Simulation summary

We ran LAK on a neutral native nitrogen interstitial in orthorhombic Ca3InN3 in Cmcm (28-atom simulation cell) (remark: doubtful: the result may have an error that comes from the set-up or the analysis) and found that its largest single-site spin moment (m_max) is 0.107 μB.

We ran hybrid DFT (HSE06) on a (001) film of MnGaSn (about 12 Å thick) (remark: doubtful) and found that its work function φ is 4.74 eV.

We ran hybrid DFT (HSE06) on orthorhombic AgAu2CuSn2 in Cmme and found that its theoretical bandgap energy is 0.00 eV.

When the (11-20) facet of rhombohedral BiCl6Li2Rb in R-3 (9.9 Å slab) is calculated with hybrid DFT (HSE06), the ⟨dNN⟩ is 2.529 Å, the z_max − z_min of the slab's atomic positions is 8.740 Å and the minimum interatomic distance is 2.249 Å.

When a substitutional calcium impurity at the lanthanum site in anti-ThCr2Si2-type BiLa2O2 (substitution level 1/10) is calculated with DFT (r2SCAN), the substitution energy E_sub is 1.39 eV.

When monoclinic BiIrSb in P21/c is calculated with DFT-PBEsol, the formation enthalpy is -0.21 eV per atom.

When the (110) facet of monoclinic NiO4V in C2/c (13.6 Å slab) is calculated with BLYP (remark: doubtful: the run may have ended in a false, metastable or unconverged electronic or spin state), the theoretical bandgap energy is 0.00 eV.

When the (010) surface of FeCo6Ga3 in P21/m (8.0 Å film) is calculated with DFT-PBEsol, the magnetic moment is 0.96 μB per atom.

We ran DFT-PBEsol on rhombohedral C3Cr2NTi2 in R-3m and found that its volume per atom is 8.8 A^3/atom.

When a substitutional osmium impurity at the iron site in tetragonal Al3Fe in P42/mnm (substitution level 1/8) is calculated with DFT-PBEsol, the substitution energy E_sub is -0.02 eV.

When a substitutional platinum impurity at the scandium site (site 1 of 2) in orthorhombic S3Sc2 in Fddd (substitution level 1/16) is calculated with DFT-PBEsol, the substitution energy E_sub is 5.22 eV.

When the (001) facet of monoclinic Nb5Ta6 in C2/m (18.5 Å slab) is calculated with hybrid DFT (HSE06), the theoretical bandgap energy is 0.00 eV.